{"compound": "BiCs2F6Na", "space_group": "Fm-3m", "method": "optB88-vdW", "K0 [GPa]": 43}
{"compound": "CGe3", "space_group": "P3m1", "method": "GFN1-xTB (tight binding)", "K0 [GPa]": 95}
{"compound": "Ga3N8V3", "space_group": "Pm", "method": "PET-OMat-S (machine-learned potential)", "K0 [GPa]": 130}
{"compound": "ordered Ge0.125Si0.875", "space_group": "P-4m2", "method": "GFN1-xTB (tight binding)", "K0 [GPa]": 83}
{"compound": "hcp Re", "space_group": "P63/mmc", "method": "GGA-PBE", "K0 [GPa]": 374, "experimental value": "bulk modulus = 363 GPa"}
{"compound": "ordered Mg0.5Cd0.25Zn0.25O", "space_group": "Cm", "method": "MACE-MPA-0 (machine-learned potential)", "K0 [GPa]": 146}
{"compound": "Al2InP3", "space_group": "P3m1", "method": "PET-MAD-S 1.6 (machine-learned potential)", "K0 [GPa]": 74}
{"compound": "Al2O6ScY", "space_group": "P21/c", "method": "MACE-MPA-0 (machine-learned potential)", "K0 [GPa]": 112}